At the r²SCAN+rVV10 level, a surface Ti atom (bonded to 8 Si, and to 5 C of the adsorbate; 0.5 Å above the adsorbate-free surface's top heavy atom) beside reacted Pt(MeCp)Me3 (split into C3H9Pt (on Si and Ti) and C6H7 (on Ti)) on clean C54-TiSi2(001) slab (adsorbed at a surface density of 0.64 × 10¹⁴ per cm²) (remark: the thin slab distorts; the surface is metastable, as it has a lower form; other products may be lower) shows a minimum Ti–Si bond length of 2.72 Å, a maximum Ti–Si bond length of 2.96 Å, a minimum Ti–C bond distance to the adsorbed species of 2.40 Å and a d_max(Ti–C) to the adsorbate of 2.51 Å.